Calculated properties

Ca2Pt2Sn (No. 12) / DFT-r2SCAN / cell parameter a: 9.909 Å / lattice constant b: 5.745 Å / c: 4.438 Å
Co2Cu5Ni6Pt (No. 8) / EAM (force field) / VRH shear modulus G: 65.04 GPa / polycrystalline Young's modulus (Hill): 170.5 GPa / maximum phonon frequency at Γ (simulation cell): 295.0 1/cm / polycrystalline Poisson's ratio ν (Hill average): 0.311 / longitudinal sound velocity vl (polycrystalline): 4.819 km/s / S-wave velocity of the polycrystalline material: 2.526 km/s
Cd2OS (No. 62), Zn atom occupying a Cd lattice site (4-fold site), 1 in 16 / DD-RSH-CAM / theoretical widest DOS gap near the Fermi level EF: 1.600 eV / theoretical E_LUMO − E_HOMO: 1.600 eV
BiF6Fr2 (No. 164) / PET-MAD-S 1.6 (machine-learned potential) / softest optical mode frequency at q = 0 (negative if unstable): 68.06 1/cm
Au2Mg3Sc2Zn (No. 115), Hg atom occupying a Zn lattice site, 1 in 4 / DFT-HSE06 / substitution energy E_sub: -0.19 eV
MgScY (No. 129) / DFT-PBEsol / atomic volume: 25.6 Å³/atom
Zr7P4 (P-1), As substituting for P (site 4 of 4), 1 in 16 / r²SCAN+D3(BJ) / substitution energy E_sub: 0.46 eV
Ag4AlZn2 (No. 65), neutral vacancy on the Zn sublattice, 28-atom cell, from the pure elements / MACE-MPA-0 (machine-learned potential) / energy of formation: 0.57 eV
L12 Fe3Ga, Ag atom occupying a Fe lattice site, 1 in 24 / DFT-r2SCAN / cell parameter a: 3.667 Å / mean distance between the dopant and its 12 nearest neighbours: 2.650 Å / relative change in volume per atom: 2.076 %
AgMg4Y (No. 51), (001)-oriented surface, 7.6 Å film / DFT-r2SCAN / work function φ: 3.46 eV
Co3Ni2Ru2 (No. 8), (010)-oriented surface, 7.1 Å film / DFT-PBEsol / density of states N(E) averaged over approximately EF ± 0.2 eV: 1.573 states/eV per atom / spin polarization around the Fermi energy: -16.42 % / largest on-site spin moment: 1.645 μB
HfSe3Te3Zr2, Br atom occupying a Te lattice site (site 3 of 3) in a sheet, 1 in 9 / optB88-vdW (remark: doubtful) / density of states N(E) averaged over approximately EF ± 0.4 eV: 0.266 states/eV per atom
Hf3Zr2C2N3 (I4mm), (110) surface, 9.1 Å film / SOGGA / density of states N(E) averaged over approximately EF ± 0.2 eV: 0.201 states/eV per atom
GeTaV (No. 189), Ti atom occupying a vanadium lattice site, 1 in 9 / DFT-r2SCAN / density of states N(E) averaged over approximately EF ± 0.4 eV: 0.400 states/eV per atom / spin polarization around the Fermi energy: 8.65 % / total magnetization of the cell: 11.19 μB / largest on-site spin moment: 1.395 μB
Ca2GePt2Si (No. 4) / DFT-r2SCAN / density of states N(E) averaged over approximately EF ± 0.4 eV: 0.261 states/eV per atom / VRH shear modulus G: 17.64 GPa / polycrystalline Young's modulus (Hill): 49.56 GPa / ΔH_mix relative to CaPtSi (P213) and CaPtGe (P213): -3.927 meV atom⁻¹ / polycrystalline Poisson's ratio ν (Hill average): 0.405 / longitudinal sound velocity vl (polycrystalline): 3.905 km/s
AlNbO4 (No. 216), F atom occupying an O lattice site, 1 in 16 / MS-PBEl / theoretical widest DOS gap near the Fermi level EF: 4.558 eV / theoretical E_LUMO − E_HOMO: 0.000 eV
hexagonal LaBr3 (P63/m), Se substituting for Br, 1 in 18 / DFT-PBEsol / total magnetization of the cell: 0.999 μB / largest on-site spin moment: 0.429 μB
CoCrO4 (No. 63) / BEEF-vdW / density of states N(E) averaged over approximately EF ± 0.4 eV: 0.420 states/eV per atom / spin polarization around the Fermi energy: 47.52 % / largest on-site spin moment: 0.513 μB
K2Mn3S4 (No. 13) / r²SCAN+rVV10 (remark: not the ground state) / largest on-site spin moment: 4.376 μB
H6Li2Pt (No. 225), (111)-oriented surface, 7.6 Å film / DFT-PBEsol / IP: 6.04 eV
Sc6Se5Sn (No. 12), In atom occupying a Sc lattice site (site 1 of 2), 1 in 24 / DFT-r2SCAN / density of states N(E) averaged over approximately EF ± 0.4 eV: 0.503 states/eV per atom
AgSSb (No. 62) / DFT-HSE06 / ΔEf: -0.16 eV per atom
CsMg2NaSb2 (No. 99), neutral vacancy on the Sb sublattice (site 2 of 2), 24-atom cell, from the pure elements / DFT-PBEsol / energy of formation: 2.74 eV
Al2CuMgPd2Y3 (No. 38), (110)-oriented surface, 5.7 Å film / DFT-r2SCAN / work function φ: 3.25 eV